Calculated properties

r²SCAN+rVV10 gives a free-standing (010) slab of polar orthorhombic (Pca21) HfO$_2$ with 6 cation layers (polar c axis, 1 O replaced with Cl (2 Cl per O) on each face of a 26 Å² surface cell) (remark: not checked against measurements) a polar displacement at the film center normalized to the bulk value (along the bulk polar direction) of 105 %, a magnitude of the cation off-centring relative to the anions, parallel to the surface, at the centre of the film of 0.302 angstrom and an absolute out-of-plane polar displacement of the cations with respect to the anions at mid-film of 0.000 angstrom.
r²SCAN+rVV10 predicts that a free-standing (001) film of 6 cation layers cut from polar orthorhombic (Pca21) ZrO2 (polar axis c, at -3% biaxial strain, with 1 × (OH⁻ added on the positive face and H⁺ added on the negative face) per 25 Å² cell) (remark: not checked against measurements) has a polar displacement at the film center normalized to the bulk value (along the bulk polar direction) of 101 %, a magnitude of the cation off-centring relative to the anions, parallel to the surface, at the centre of the film of 0.008 angstrom and a polar cation shift u$_⊥$ w.r.t. anions (film center, toward the + face) of 0.318 angstrom.